First-principles data

Within PBEsol ΔSCF on r2SCAN+rVV10 geometries, a surface Ru atom (bonded to O and 9 Ru, and to N of the adsorbate; 1.0 Å below the adsorbate-free surface's top heavy atom) beside intact adsorbed SiH2(NEt2)2 on Ru(0001), with a quarter layer of O in hcp hollows (2×2) (coverage 0.57 per nm²) (remark: its lab check passed, but had no case like this; partly dissociated, with a bond stretched by over 18%; at best metastable, as a reacted form is lower; a bond of the surface opens) is found to have a Ru 3d5/2 BE (vs. E<sub>F</sub>, one-point calibration to experiment) of 280.16 eV and a Ru 3d5/2 binding energy shift relative to the substrate peak of 0.17 eV.